Simulation summary

4Hb-TaSe2 in P63/mmc by PBE+D3(BJ) => near-Fermi-level density of states (DOS, window half-width ≈ 0.4 eV) 0.536 states/eV per atom
BiSbSeTe2 in R3m, 2D sheet, number of layers: 1 by PBE+D3 (remark: doubtful: it includes the strain energy of another functional's geometry) => E_form -0.17 eV atom⁻¹